DFT results

According to SCAN, xenotime-type ScPO₄ has a formation energy of -3.2 eV/atom.

According to HSE06+D3, alpha-BiB3O6 in C2 has an isotropic shear modulus of 35.2 GPa, an isotropic Young's modulus of 87.0 GPa, an isotropic Poisson's ratio of 0.236, an elastic constant C11 of 235 GPa, an elastic constant C12 of 69.6 GPa and an elastic constant C13 of 72.8 GPa.

According to r2SCAN, CrB-type YSi in Cmcm has a cohesive energy of 5.29 eV per atom.

According to RPBE, antifluorite Na2S in Fm-3m has a bulk modulus of 25 GPa. In experiments on Na2S (Fm-3m), the bulk modulus is 49.4 GPa (antifluorite).

At the HSEsol level, Bi12GeO20 in I23 shows a formation energy of -1.3 eV/atom.

At the MS2 level, skutterudite Ru₄PrP₁₂ shows an isotropic shear modulus of 108 GPa, an isotropic Young's modulus of 269 GPa, an isotropic Poisson's ratio of 0.247, an elastic constant C11 of 314 GPa, an elastic constant C12 of 108 GPa and an elastic constant C13 of 108 GPa.

According to r2SCAN-L, TlBiS2 in R-3m has a formation energy of -0.5 eV/atom.

At the vdW-DF2 level, chalcopyrite GaLiTe₂ shows a formation energy of -0.7 eV/atom.